DFT results

1. ordered Mg0.5Cd0.5Te (space group C2/m): HSE06 hybrid DFT (remark: doubtful: it includes the strain energy of another functional's geometry) formation energy per atom -0.66 eV per atom
2. ordered YNiCuZn0.5Cd0.5 (space group Pc), 2/2 superlattice: SevenNet-0 (machine-learned potential) formation energy per atom -0.27 eV per atom
3. ordered Ca3Sn0.5Ge0.5O (space group Pmma), 2/2 superlattice: r2SCAN meta-GGA formation energy per atom -1.78 eV per atom
4. rocksaline MoMgN2: RPA@r²SCAN formation energy per atom -0.96 eV per atom
5. ZnIr2YLa (space group Pmmm), 1/1 superlattice: DFT-LDA (remark: doubtful: it includes the strain energy of another functional's geometry) formation energy per atom -0.67 eV per atom
6. Ag2BrI, sheet: r²SCAN+D3(BJ) formation energy per atom -0.41 eV per atom
7. ordered Ba0.5Ca0.5Mg2Sb2 (space group Cmme), 2/2 superlattice: GGA-PBEsol formation energy per atom -0.65 eV per atom
8. MoP (molybdenum monophosphide) (space group Pnma): HSE06 hybrid DFT formation energy per atom -0.64 eV per atom
9. NbSe2 (niobium(IV) selenide) (space group R-3m): r²SCAN+rVV10 (remark: doubtful: it includes the strain energy of another functional's geometry) formation energy per atom -0.96 eV per atom
10. Zr2Fe (space group I4/mmm): MS-B86bl formation energy per atom -0.11 eV per atom
11. Ga2AlInO4 (space group R-3m), 1 + 1 superlattice: mBEEF (remark: doubtful: it includes the strain energy of another functional's geometry) formation energy per atom -1.73 eV per atom
12. AlTiB4 (space group P6/mmm), 1/1 superlattice: r2SCAN meta-GGA formation energy per atom -0.52 eV per atom
13. Al10IrCu (space group Pmmm), 1/1 superlattice: SCAN (remark: doubtful: it includes the strain energy of another functional's geometry) formation energy per atom -0.25 eV per atom
14. Y3ZrRh4 (space group P4/mmm): optB88-vdW (remark: doubtful: it includes the strain energy of another functional's geometry) formation energy per atom -0.89 eV per atom
15. InCuBr4 (space group I-4): revTPSS (remark: doubtful: it includes the strain energy of another functional's geometry) formation energy per atom -0.66 eV per atom
16. YBiO4 (space group C2/c): SevenNet-l3i5 (machine-learned potential) formation energy per atom -1.99 eV per atom
17. Hf6GeBi2 (space group P-6): r2SCAN meta-GGA formation energy per atom -0.26 eV per atom
18. PtAgB (space group P-3m1), 4/4 superlattice: GGA-PBEsol formation energy per atom 0.24 eV per atom
19. CoScBC (space group Pmm2), 1/1 superlattice: MACE-MPA-0 (machine-learned potential) formation energy per atom -0.33 eV per atom
20. PbZr3 (space group I4/mmm): HSE06 hybrid DFT (remark: doubtful: it includes the strain energy of another functional's geometry) formation energy per atom -0.21 eV per atom
21. ZnMg2As2 (space group P3m1): r2SCAN meta-GGA formation energy per atom -0.61 eV per atom
22. ZnHg5SeSTe4 (space group P3m1), 2/2 superlattice: SevenNet-0 (machine-learned potential) formation energy per atom -0.23 eV per atom
23. PdB (space group Pnma): AM05 (remark: doubtful: it includes the strain energy of another functional's geometry) formation energy per atom -0.08 eV per atom
24. Ir2NbTiSiGe (space group P3m1), 1/1 superlattice: RPA@r²SCAN (remark: doubtful: the cells may differ in a second way, such as a distortion that only some of them made, so their differences needn't come from the stated change) formation energy per atom -0.73 eV per atom